BLYP gives RuTaSi [Cmcm] a density of states within about 0.2 eV of the Fermi energy of 0.611 states/eV per atom.

PBEsol+D3(BJ)+U gives SrCu2SiS4 [I-42m] a mean electronic dielectric constant ε∞ of 6.551 and a polarization-averaged long-wavelength refractive index of 2.559.

DFT-HSE06 predicts that Ca3MgO4 [P-43m] has a calculated band-gap energy of 4.4 eV.

HISS gives InSb3STe5 [Pm] (on the lattice of BiSb3STe5) a calculated direct band gap of 0.993 eV.